First-principles data

compound & symmetry & system & theory & remark & result \\
\hline
ZB indium(III) phosphide & - & Mg$_{\mathrm{In}}$-O$_{\mathrm{P}}$ complex, charge 0, C3v symmetry, local vibrational mode: the highest of 4, shared by the defect's Mg and O & r2SCAN & may lie within the host's longitudinal optical band & proportion of the vibrational mode's kinetic energy localised on the oxygen of the defect 0.62; proportion of the vibrational mode's kinetic energy localised on the magnesium of the defect 0.19; angle of the mode eigenvector to a ⟨111⟩ axis at the defect's oxygen atom 2 deg \\
F-terminated Si(100)-(2×1) (one F per dimer atom) & - & one impact of a neutral 25 eV F atom, 0° incidence (along the normal), aimed 0.1 Å from the top Si atom, passing an F 1.5 Å above the top at 0.59 Å and an Si at the top at 0.10 Å, slab temperature 0 K & r²SCAN molecular dynamics & one trajectory, not a mean & maximum depth d$_{max}$ of F below the topmost host atom (negative above it) -0.01 Å; r$_{min}$(projectile–F) over the trajectory 1.14 Å; r$_{min}$(projectile–Si) over the trajectory 1.31 Å; peak recoil kinetic energy of any single Si atom in the slab 5.88 eV; peak recoil kinetic energy of any single F atom in the slab 14.39 eV \\
HF-modified monoclinic HfO$_2$($\bar{1}$11) (3.1 HF/nm², starting from the bare surface) & - & recoil ejection of HfF from the surface, 25.49 eV of recoil energy imparted along the outward normal to the entire HfF moiety, attached via 5 Hf–O bonds with its Hf lying 2.23 Å beneath the topmost atom, 1.31 nm² simulation cell, 0 K, single run & r²SCAN molecular dynamics & - & increase in potential energy at t = 97.3 fs 13.35 eV; increase in potential energy at t = 119.8 fs 13.65 eV; increase in potential energy at t = 143.8 fs 14.42 eV; increase in potential energy at t = 172.3 fs 15.47 eV; increase in potential energy at t = 202.3 fs 17.03 eV; increase in potential energy at t = 239.8 fs 16.47 eV \\
Rh in place of one Ti atom 4.5 Å below the Si-terminated C49-TiSi2(021) surface & - & axes a < c < b & RPBE on rescaled rev-vdW-DF2 geometries & the same calculation in rev-vdW-DF2 missed its lab check on pure metals; the real surface would probably be partly covered by its own adatoms & substitution energy of Rh for Ti relative to bulk Rh and bulk Ti 1.58 eV \\
gas-phase formation of TaH$_2$Br$_3$ and BH$_2$Br from TaHBr$_4$ and BH$_3$ via ligand exchange & - & - & ωB97X-D3(BJ) & - & new Ta–H bond length in the first product 1.74 Å; Mayer bond order between the newly bonded Ta and H atoms in the first product 0.97; first product's Hirshfeld charge on tantalum 0.48 e; length of the newly formed B–Br bond in the second product 1.89 Å; second-product Mayer bond order for the newly created B–Br bond 1.34; charge on the boron centre in the second product by Hirshfeld partitioning 0.15 e \\
atomic N adsorbed on hydroxylated MgO(111), with 13.1 bridging OH per nm² & - & surface coverage 1.09 /nm² & ωB97M-V//r²SCAN+rVV10 & not checked against measurements; at best metastable, as a reacted form is lower in r2SCAN+rVV10 & adsorbate binding energy E$_b$ (more negative = stronger binding) -0.07 eV; adsorption energy E$_{ads}$, with ½ E(N$_2$) as the adsorbate reference 4.94 eV \\
aqueous cleavage of the Ge-Ge bond of GeH2-Ge on an edge of a ten-atom cage cut from germanium and capped with H, as on a (100) face (a cluster model of germanium) by water & - & in neat water with 3 additional explicit waters, direct route without adduct formation & r²SCAN-D4/SMD//B3LYP-D4 & this method missed its lab check; rough, as its top isn't a saddle; ωB97M-V's barriers for Ge and SiGe are far above those from measured etch rates & ΔG‡ at 25 °C (maximum rise in G from the reactants or any prior minimum) 159.3 kJ mol⁻¹; log₁₀(k$_{TST}$/s⁻¹) per bond (pure H₂O, 25 °C) -15.1 \\
a-InGaZnO (In:Ga:Zn = 4:1:1) & - & O atom (bonded to 1 In, 1 Ga and 1 Zn; 3.60 Å from the defect) at interstitial H (charge +1; as a hydroxyl; nearest metals Zn at 2.4 Å, Ga at 2.5 Å, In at 2.6 Å, In at 2.8 Å and In at 2.9 Å) & r2SCAN & not checked against measurements; a learned potential made the glass; without the cell's charged background, about 0.2 eV higher per unit of positive charge; with the core hole its sign may differ & ΔE$_B$(O 1s, initial state) with respect to the pristine-film O average -0.06 eV; initial-state O 1s core-level shift (CLS) from the same atom's binding energy in the pristine structure 0.07 eV \\
reaction Hf(cyclo[CCHCHCHCH])Cl3* → HfCl3* + cyclo[CCHCHCHCH]* on Hf/N-terminated HfN(100) & - & - & RPBE//rev-vdW-DF2 & this method puts whole depositions too far uphill & reaction energy at infinite separation of the adsorbed species 1.27 eV \\
gaseous S(NEt2)2 & - & name: bis(diethylamido)sulfur & G0W0@ωB97X-D3(BJ)//ωB97X-D3(BJ) & - & IE of occupied level 1, numbered from the top with degenerate levels merged 8.4 eV; IE of occupied level 2, numbered from the top with degenerate levels merged 8.5 eV; IE of occupied level 3, numbered from the top with degenerate levels merged 8.9 eV; IE of occupied level 4, numbered from the top with degenerate levels merged 11.6 eV; IE of occupied level 5, numbered from the top with degenerate levels merged 12.2 eV; IE of occupied level 6, numbered from the top with degenerate levels merged 12.4 eV \\
Mo & Im-3m & Cu-Cu pair (Cu on Mo's site), 108-site supercell, 3.24 Å apart, on lattice sites 3.15 Å apart, sharing 4 host neighbours & PBEsol on rescaled r²SCAN geometries & the same calculation in r2SCAN missed its lab check on indium's pairs in Cu and Ag & pair binding energy (positive when binding is favorable) 0.000 eV \\
the reaction Al(CH3)* → Al* + CH3* on Al/Ir-terminated IrAl(110) precovered with 9.8 Al per nm² & - & 1.02 nm² cell & harmonic transition-state theory on optB88-vdW//rev-vdW-DF2 & the same calculation in rev-vdW-DF2 missed its lab check on clean surfaces' barriers; the search may have missed a lower arrangement of the layer & 300 °C reverse rate constant per site at unit coverages, log10(k/s⁻¹) 5.8 \\
clean InAs(110) & - & reaction Zn(C2H5)2(g) → ZnC2H5* + C2H5* (dissociative adsorption; ZnC2H5 goes to the As atom and C2H5 to the In atom) at two bonded surface atoms (bare In and bare As), 1.57 nm² cell & transition-state theory on HSE06-D3(BJ)//r²SCAN+rVV10 & r2SCAN+rVV10 missed its lab check on barriers & log₁₀ of the first-order rate constant for reaction from the adsorbed state, in s⁻¹, at 400 °C 9.5; log₁₀ of the first-order rate constant for reaction from the adsorbed state, in s⁻¹, at 550 °C 10.0; log₁₀ of the first-order rate constant for reaction from the adsorbed state, in s⁻¹, at 700 °C 10.3 \\
Si–C bond cleavage by aqueous F⁻ in the low-k organosilicate cluster model Si(OH)$_3$-CH$_3$ & - & 2 added explicit waters, c(etchant) = 1 mol/L, along the associative path & r²SCAN-D4/SMD//B3LYP-D4 & this method missed its lab check & ΔG‡ at 25 °C (maximum rise in G from the reactants or any prior minimum) 139.4 kJ mol⁻¹; log10 of the per-bond transition state theory rate in s⁻¹ at 25 °C in 1 M etchant -11.6 \\
monoclinic ZrO2 & P21/c & Au on Zr's site, charge +2, spin 1/2, about C1 symmetry, nucleus: O with 1 Au at 2.07 Å and 3 Zr at 2.25 to 2.61 Å, 2.56 Å from the atom with the most spin & PBEsol on HSE06 geometries & - & ¹⁷O isotropic hyperfine coupling constant -7.82 MHz; anisotropic part b of the ¹⁷O hyperfine interaction (A∥ = a$_{iso}$ + 2b) -11.6 MHz; C$_Q$(¹⁷O) -7.56 MHz; spin-up minus spin-down electron count in the atom's Voronoi cell 0.075 electrons \\
C & Fd-3m & S on C's site next to S on C's site, charge +1, spin 1/2, about C2h symmetry, nucleus: C with 3 C at 1.47 to 1.55 Å and 1 S at 1.67 Å, 1.67 Å from the atom with the most spin, mean of 2 alike & r²SCAN on HSE06 geometries & - & spin-up minus spin-down electron count in the atom's Voronoi cell 0.004 electrons \\